Simulation summary

ScZrTaO6 in P42nm by HSE06 -> calculated band gap 4.93 eV
Sr2MnHfO6 in P4/mmm by HSE06 -> calculated band gap 1.42 eV
orthorhombic CaGa$_2$Ge in No. 62 by r²SCAN -> calculated band gap 0.00 eV
KLi2SbI6 in R-3 by HSE06 -> calculated band gap 3.30 eV
trigonal (H$_3$O)$_2$HfF$_6$ in No. 164 by HSE06 -> calculated band gap 9.42 eV
monoclinic RbHgPdF$_6$ in No. 5 by HSE06 -> calculated band gap 3.13 eV
LaTbS3 in Pnma by HSE06 (remark: 4f levels left out) -> calculated band gap 1.61 eV
CsLiNpS3 in Cmcm by HSE06 -> calculated band gap 2.63 eV
rhombohedral MgNiAl$_4$O$_8$ in No. 160 by HSE06 -> calculated band gap 5.17 eV
monoclinic Na$_2$Tl$_3$InBr$_6$ in No. 12 by HSE06 -> calculated band gap 2.41 eV
orthorhombic K$_2$NaOCl in No. 38 by HSE06 -> calculated band gap 2.73 eV
C18H16Cl2 in P-1 by HSE06 -> calculated band gap 4.05 eV
rhombohedral MgAgBi in No. 160 by HSE06 -> calculated band gap 0.00 eV
tetragonal KPuF$_4$ in No. 123 by HSE06 -> calculated band gap 3.63 eV
tetragonal La$_5$Au in No. 123 by r²SCAN -> calculated band gap 0.00 eV
orthorhombic CuNiMnO$_4$ in No. 74 by HSE06 -> calculated band gap 1.16 eV
monoclinic PbYbBr$_4$ in No. 10 by HSE06 -> calculated band gap 2.27 eV
tetragonal Ti$_2$NiRuSb$_2$ in No. 122 by HSE06 -> calculated band gap 0.76 eV
triclinic LuSe$_2$Br$_2$ in No. 2 by HSE06 -> calculated band gap 1.95 eV
CaTi4Se8 in R-3m by HSE06 -> calculated band gap 0.28 eV
trigonal Ag$_3$I$_2$Cl in No. 156 by HSE06 -> calculated band gap 2.16 eV
monoclinic K$_2$Ce$_2$MgSe$_6$ in No. 12 by HSE06 -> calculated band gap 2.04 eV
orthorhombic V$_6$CrFe in No. 65 by r²SCAN -> calculated band gap 0.00 eV
monoclinic Rb$_3$K$_3$FeBr$_8$ in No. 12 by r²SCAN+U+rVV10 -> calculated band gap 3.19 eV
rhombohedral UAm$_6$O$_{12}$ in No. 148 by HSE06 -> calculated band gap 0.00 eV
cubic Cu$_3$Zn$_3$Te$_2$O$_{12}$ in No. 199 by r²SCAN+U -> calculated band gap 1.83 eV
monoclinic K$_2$(SH)(SeH) in No. 6 by HSE06 -> calculated band gap 4.05 eV
TiNbMoCo in F-43m by r²SCAN -> calculated band gap 0.00 eV
orthorhombic Zr$_2$Zn$_3$Al in No. 69 by r²SCAN -> calculated band gap 0.00 eV
monoclinic Sr$_2$LaAgTe$_4$ in No. 10 by HSE06 -> calculated band gap 1.22 eV
rhombohedral Cs$_2$Ti(IO$_3$)$_6$ in No. 148 by HSE06 -> calculated band gap 4.05 eV
Ni5Ge in Cmmm by r²SCAN -> calculated band gap 0.00 eV